Computed values

## single H atom on a freestanding h-BN monolayer with one B vacancy
r2SCAN+rVV10 results
remark: r2SCAN+rVV10 missed the one such barrier measured; the top is no saddle, but the path's highest minimum; only between two bound sites, not for getting free; leaving the opening costs more
barrier to pass through the sheet from where it lands: 0.00 eV

## Ti (P63/mmc), free-standing 0.44 nm diameter [0001] nanowire, 4 atoms per repeat, 300 K, current along the wire
r2SCAN meta-GGA results
remark: not checked against measurements; a lower magnetic state may have been missed; magnetic here, unlike the bulk, perhaps spuriously; another spin state competes
ballistic conductance: 1.73 G₀
ballistic conductance per cross-sectional area: 0.896 ×10¹⁵ S/m²
ratio to the bulk's ballistic conductance per area: 1.31
ratio to the bulk's conductivity (at the same constant relaxation time): 1.64
share of the ballistic conductance in the majority spin channel: 71 %